DFT results

## low-density amorphous InGaZnO<sub>4</sub> (5.53 g/cm³), In atom (neighbours O at 2.10, 2.12, 2.14 and 2.23 Å; H at 1.81 Å; nearest metal Ga at 3.16 Å; 1.81 Å from the defect) at interstitial H (charge -1; as H on metal; nearest metals In at 1.8 Å, In at 2.1 Å, Zn at 2.9 Å, In at 3.4 Å and In at 3.5 Å)
r2SCAN results
remark: not checked against measurements; a learned potential made the glass; usually not the lowest form at this charge; without the cell's charged background, about 0.2 eV higher per unit of positive charge; with the core hole its sign may differ
initial-state contribution to the In 1s binding energy shift from the average over In atoms in the defect-free film: 0.08 eV
initial-state In 1s core-level binding energy shift relative to the same atom in the defect-free structure: -0.31 eV